Simulation summary

We ran DFT-r2SCAN on S at the Σ19 symmetric tilt GB with boundary plane (116) and tilt axis [1-10] in bcc Mo (interstitial segregant, 3.27 atoms/nm² of boundary) (remark: the solute changed the boundary's structure) and found that its minimum S-Mo internuclear distance is 2.36 Å, its Q_Bader of solute S is -1.24 e and its segregation-induced normal expansion of the grain boundary, relative to the undecorated boundary is 0.29 Å.